Simulation summary

Task: estimate the r²SCAN+rVV10 result for tetrakis(dimethylamido)hafnium adsorbed on a full inhibitor layer of (dimethylamino)trimethylsilane (bound by SiMe3(NMe2) → SiC5H14N* + ½ H2; 2.0 per nm²) on bare Rh(111) surface (A = 0.99 nm² per cell) (remark: r2SCAN+rVV10's magnetism here may be an artefact).
Answer: closest approach of the molecule's H to any surface Rh atom 2.97 Å, vertical distance of the precursor's Hf above the undisturbed layer's highest heavy atom 1.5 Å and Bader net charge of the adsorbate -0.02 e